BaLaCuS3 [Cmcm] by SevenNet-l3i5 (machine-learned potential) -> G_VRH 14.67 GPa, Hill-averaged Young's modulus 40.02 GPa, Poisson's ratio νH in the Hill approximation 0.364, speed of sound (longitudinal, polycrystalline) 3.806 km/s, polycrystalline shear wave velocity 1.761 km/s, Debye temperature from elastic wave velocities 200.6 K
monoclinic ordered La2Te1.5Se0.5S [Pm] by rVV10 -> G_VRH 11.73 GPa, Hill-averaged Young's modulus 30.86 GPa, maximum zone-centre phonon frequency ω_max of the modelled cell 204.4 cm-1, excess enthalpy over a mechanical mixture of R-3m La2Te2S and R-3m La2Se2S 2.956 meV/atom, Poisson's ratio νH in the Hill approximation 0.315
orthorhombic sodium bismuth titanate [Pmm2] by SevenNet-l3i5 (machine-learned potential) -> G_VRH 28.59 GPa, Hill-averaged Young's modulus 74.18 GPa, Poisson's ratio νH in the Hill approximation 0.297, speed of sound (longitudinal, polycrystalline) 4.325 km/s, polycrystalline shear wave velocity 2.324 km/s, Debye temperature from elastic wave velocities 326.1 K
BeCdSnSiP4 [I-4] by PET-OMat-S (machine-learned potential) -> G_VRH 41.42 GPa, Hill-averaged Young's modulus 104.3 GPa, stiffness matrix element C11 109.3 GPa, stiffness matrix element C12 51.08 GPa, stiffness matrix element C13 53.95 GPa, stiffness matrix element C33 113.2 GPa
orthorhombic ordered Ba2Sb0.5P0.5 [Cmcm] by DFT (PBEsol) -> G_VRH 13.56 GPa, Hill-averaged Young's modulus 34.95 GPa, maximum zone-centre phonon frequency ω_max of the modelled cell 177.5 cm-1, Poisson's ratio νH in the Hill approximation 0.288, speed of sound (longitudinal, polycrystalline) 2.965 km/s, polycrystalline shear wave velocity 1.617 km/s
tetragonal Sc3Ru2Cd [P4/mmm] by PET-OMAD-S (machine-learned potential) -> G_VRH 50.44 GPa, Hill-averaged Young's modulus 130.7 GPa, stiffness matrix element C11 212.6 GPa, stiffness matrix element C12 62.68 GPa, stiffness matrix element C13 70.79 GPa, stiffness matrix element C33 139.7 GPa
SrCuCl4 [I4/mcm] by hybrid DFT (HSE06) (remark: not the ground state) -> G_VRH 12.68 GPa, Hill-averaged Young's modulus 34.01 GPa, stiffness matrix element C11 51.20 GPa, stiffness matrix element C12 26.02 GPa, stiffness matrix element C13 24.42 GPa, stiffness matrix element C33 71.98 GPa
rhombohedral Sc6TeSe12 [R-3] by SevenNet-0 (machine-learned potential) -> G_VRH 14.40 GPa, Hill-averaged Young's modulus 39.77 GPa, stiffness matrix element C11 78.24 GPa, stiffness matrix element C12 52.39 GPa, stiffness matrix element C13 45.91 GPa, stiffness matrix element C33 62.91 GPa